ZrNbC (space group P3̄m1) by DFT-LDA => calculated band gap 0.00 eV
Ni₂CoCuIn₂ (space group P3m1), lattice fixed to that of Ni₂AgCuIn₂ by vdW-DF2 => calculated band gap 0.00 eV
SOI₂ (space group P2₁/m) by r2SCAN+D3(BJ) => calculated band gap 1.44 eV
TbAuCu4 (space group F-43m) by DFT (r2SCAN) => calculated band gap 0.00 eV
In₄AlN₃P₂ (space group Cm) by HISS (remark: doubtful) => calculated band gap 0.36 eV
ordered Sr₀.₅Ca₀.₅Te₂ (space group P4/nbm), uniaxial strain ∥ [110]: +1.6%, transverse dimensions constant by hybrid DFT (HSE06) => calculated band gap 0.74 eV
Au₈In₂Bi (space group P1̄), (100) plane strained biaxially by +0.8% by OFR2 => calculated band gap 0.00 eV
PbGe₂S₃ (space group P2₁/m) by DFT (PBEsol) => calculated band gap 0.00 eV
Pb₂Zr₃O₈ (space group C2/m), (010) plane strained biaxially by +1.5% by MN12-SX => calculated band gap 4.36 eV
TlKIn₂O₂ (space group Cm), 8 GPa by MGGAC => calculated band gap 0.00 eV
HfSi₄C₃Ge₂ (space group Imm2) by DFT-LDA => calculated band gap 0.00 eV
C₄H₆N₄O₃S₂ (space group P1̄), 2 GPa by HISS => calculated band gap 4.85 eV
Au₃Ni₄In₂ (space group C2/m), (001) plane strained biaxially by -2% by HSE03+SOC => calculated band gap 0.00 eV
Ti₃Pt₂NiSi₃ (space group P3m1), uniaxial strain ∥ [112̄0]: +2%, transverse dimensions constant by hybrid DFT (HSE06) => calculated band gap 1.29 eV
Ti₅Mo₄Co (space group P4/mmm) by DFT (PBEsol) => calculated band gap 0.00 eV
CuAgCdSiSe₂Te₂ (space group P1), lattice fixed to that of CuAgCdGeSe₂Te₂ by hybrid DFT (HSE06) => calculated band gap 1.14 eV
NiCoSi (space group P4/nmm) by vdW-DF-C09 => calculated band gap 0.00 eV
Li4CuBr5 (space group R3m) by TM => calculated band gap 1.68 eV
Ga2Sc4N3P3 (space group P3m1) by hybrid DFT (HSE06) => calculated band gap 0.97 eV
TaMo₃Se₆Te₂ (space group Cm), uniaxial strain ∥ [100]: +2%, transverse dimensions constant by rVV10 => calculated band gap 0.00 eV
ordered Sr₀.₂₅Ca₀.₇₅Po (space group Pm3̄m), (110) plane strained biaxially by +0.5% by vdW-DF-cx => calculated band gap 1.74 eV
ordered In₀.₅Ga₀.₅S₀.₂₅Se₀.₇₅ (space group Pm) by DFT-LDA => calculated band gap 0.57 eV
BaTa₂S₆ (space group C2/m), (100) plane strained biaxially by +1% by r2SCANh => calculated band gap 2.03 eV
Sr2AgCuS2F2 (space group P-4m2) by B1WC => calculated band gap 2.38 eV